{"compound": "HfSn4S7Se3", "space_group": "P1", "system": "As substituting for Se (site 1 of 3), 1 in 6", "method": "PBE+D3(BJ)", "a-axis length [angstrom]": 3.663, "lattice parameter b [angstrom]": 8.727, "lattice constant c [angstrom]": 11.53, "average nearest-neighbor distance at the 3-coordinate dopant site [angstrom]": 2.733, "volume change per atom [%]": -0.547}